Calculated properties

compound  system  theory  remark  log10 of the relative uptake rate on Ru(0001) versus HfO₂ at 150 °C  log10 of the relative uptake rate on Ru(0001) versus HfO₂ at 250 °C  log10 of the relative uptake rate on Ru(0001) versus HfO₂ at 350 °C
bare Ru(0001) surface relative to amorphous HfO₂ with 6.7 OH nm⁻²  initial uptake of HfCl4 after the inhibitor butanal (100 Pa; a full layer wherever it stays), precursor pressure at the surface 10 Pa  transition-state theory on rev-vdW-DF2//r²SCAN+rVV10 (no better than guessing on published processes)  this method missed its lab check on sticking probabilities; first steps on ideal surfaces, not a film's selectivity; one patch of a glass that a learned potential made; this approach missed its lab check on selectivity; uptake on HfO2 is rough; uptake on Ru(0001) is rough  -3.2  -3.4  -3.6